amorphous InGaZnO4, In atom (neighbours O at 2.03, 2.13, 2.15, 2.15 and 2.17 Å; nearest metal Ga at 2.93 Å; 2.33 Å from the defect) at an O vacancy (charge +1; the missing O was bonded to 3 In and 1 Ga; nearest metals In at 2.1 Å, In at 2.2 Å, In at 2.3 Å, Ga at 2.3 Å and Ga at 3.3 Å); HSE06 on r2SCAN geometries (remark: not checked against measurements; a learned potential made the glass; it may ionize in a larger cell; this method's Ga and In couplings were 30 to 70% too small in two measured radicals; the isotropic part lacks core polarization; this form is never the stable one in HSE06); ¹¹⁵In isotropic hyperfine coupling constant: 256 MHz; principal value of A(¹¹⁵In) with the smallest magnitude: 247 MHz; ¹¹⁵In A-tensor principal value (middle by absolute value): 248 MHz; ¹¹⁵In hyperfine coupling tensor principal component (largest in magnitude): 272 MHz